First-principles data

We ran a mean-field microkinetic model on RPBE//rev-vdW-DF2 (worse than guessing on published processes) on thermal ALD of molybdenum films on Mo(110) from MoO2Cl2, with Al(CH3)3 as the second reactant (doses: 10 Pa for 2 s then 100 Pa for 10 s, with 5 s purges) (remark: this model missed its lab check; saturation is unsure, as dense layers rebuild the surface; no growth of Mo, with solid C favoured; that may be false, as this functional puts deposition too far uphill) and found that its net Mo growth per cycle (300 °C) is 0.00 atoms/nm².